RPA@r²SCAN predicts that Hg5 Pt1 in P-62m (remark: doubtful: it includes the strain energy of another functional's geometry) has a ΔH_f of 0.12 eV per atom.

r²SCAN+D3(BJ)-ATM gives epsilon-Ag3Sn in Pmmn (+4.5% shear strain between [010] and [001]) a DOS near E_F (about ±0.2 eV) of 0.264 states/eV per atom, an E(ε) − E(0) of 3.389 meV/atom and a tangential stress of 1.305 GPa.